[binary-encounter-Bethe (BEB) theory on Hartree-Fock orbitals with an ωB97M-V threshold] gaseous RhCl(NH2), name: amidochlororhodium (remark: not checked against measurements; Hartree-Fock's electronic state may differ from DFT's; a ground state's spin is unsure): peak total electron-impact ionization cross section = 11.1 Å², electron energy at the peak of the ionization cross section = 77 eV
[binary-encounter-Bethe (BEB) theory on Hartree-Fock orbitals with an ωB97M-V threshold] gaseous InCl2(NH3), name: amminedichloroindium (remark: not checked against measurements): peak total electron-impact ionization cross section = 13.3 Å², electron energy at the peak of the ionization cross section = 72 eV